Calculated properties

Calculations on an intermediate of the gas-phase reaction CoCp(CO)2 + SiF(OSiH3)3 → CoF(CO)2 + Si(OSiH3)3(cyclo[CHCHCHCHCH]) (singlet, with both the old and the new bonds; second reactant: a molecular model of a fluoride; surface modeled: silica) with ωB97X-D3(BJ) yield a length of the Co–C bond that is cleaved in the reaction of 2.04 angstrom, a Mayer bond order for the cobalt–carbon bond that undergoes cleavage in the reaction of 2.35, a length of the Si–F bond that is cleaved in the reaction of 1.88 angstrom, a Mayer bond order for the silicon–fluorine bond that undergoes cleavage in the reaction of 0.54, a d(Co–F) for the bond formed by the reaction of 2.02 angstrom and a Co–F Mayer BO (bond made in the reaction) of 0.35.
Calculations on a ligand-exchange intermediate for Co(CH2CHCH2)(CO)3(g) + AlH(CH3)2(g) → CoH(CO)3(g) + Al(CH2CHCH2)(CH3)2(g) (off-path singlet with both the original and the newly formed bonds) with ωB97X-V yield a length of the Co–C bond that is cleaved in the reaction of 2.05 angstrom, a Mayer bond order for the cobalt–carbon bond that undergoes cleavage in the reaction of 0.89, a length of the Al–H bond that is cleaved in the reaction of 1.86 angstrom, a Mayer bond order for the aluminum–hydrogen bond that undergoes cleavage in the reaction of 0.36, a d(Co–H) for the bond formed by the reaction of 1.53 angstrom and a Co–H Mayer BO (bond made in the reaction) of 0.51.